Simulation summary

According to HSE06, near-interfacial V_O defect with one H atom added, a-Al₂O₃ on a-InGa₃Zn₂O₈ (z = 5.2 Å into amorphous Al₂O₃, with z = 0 at interface 1) (remark: one site in one model; a lower structure may be missing; the passivant doesn't stay bonded at the defect; not checked against measurements) has a binding energy (positive if bound) relative to interstitial H 4.1 Å into the amorphous Al₂O₃, Fermi level at the VBM of amorphous InGa₃Zn₂O₈ of 0.14 eV and a binding energy relative to interstitial H 4.1 Å into amorphous Al₂O₃, bound positive, midgap Fermi level of amorphous InGa₃Zn₂O₈ of 0.14 eV.